First-principles data

S2 Se4 Zr3 (#164), (0001)-plane biaxial strain: +1%
functional: rVV10
energy relative to the unstrained cell: 1.972 meV/atom
mean in-plane stress, positive in tension: 1.288 GPa

Ag1 Ba1 S1 Se2 Y1 (#63)
functional: HSE06
calculated smallest direct gap: 2.660 eV

NbS2F2 (P-1)
functional: rVV10
volume: 17.0 Å³ per atom

La1 Os1 Si3 (#107), (001)-plane biaxial strain: -3%
functional: optB88-vdW
density of states within about 0.2 eV of the Fermi level: 0.363 states/eV per atom
energy relative to the unstrained cell: 22.90 meV/atom
mean in-plane stress, positive in tension: -6.833 GPa